First-principles data

At the r2SCAN level, BiPtSe (P213) shows an enthalpy of formation of -0.39 eV atom⁻¹.
According to HSE06, GdTiTaO6 (P312) has a calculated direct band gap of 5.17 eV, a density ρ of 7.00 g cm⁻³ and an energy relative to the most stable decomposition products of 25 meV atom⁻¹.
At the r2SCAN level, the (010) surface of Ag6Si2O7 (P2/c) shows a surface energy of 0.40 J/m².
According to a learned potential, Reuss's bound at 300 K, on a structure that the potential relaxed and DFT didn't, orthorhombic calcium hafnium oxide (Pnma) has a bulk modulus in the Reuss approximation at 300 K computed with a machine-learned force field of 165.8 GPa.
At the r²SCAN+rVV10 level, a (3-2-12)-oriented Nb<sub>3</sub>Mo<sub>3</sub>AlSn surface (R3) shows a surface energy of 2.76 J/m².
At the r²SCAN, with a core hole level, Cu<sub>6</sub>Mn<sub>9</sub>O<sub>20</sub> (Cm) shows a mean O 1s BE (with core hole) of 529.67 eV and a maximum O 1s BE difference between sites of 0.65 eV.
At the r2SCAN level, alpha-moly disilicide (I4/mmm) shows a plasma frequency anisotropy ω<sub>p</sub>,mid/ω<sub>p</sub>,max along the principal axes of 0.82, a solar absorptance of a flat surface of 56 %, a light transmittance τ<sub>v</sub> of a layer of thickness 10 nm under daylight illumination of 26 %, a localized surface plasmon resonance quality factor −ε<sub>1</sub>/ε<sub>2</sub> at 350 nm of 0.00, a R(350 nm) of 51 % and a polarization-dependent reflectance difference (350 nm) of 12 points.
According to HSE06, Tl2CdGeS4 (I-42m) has an enthalpy of formation of -0.52 eV atom⁻¹.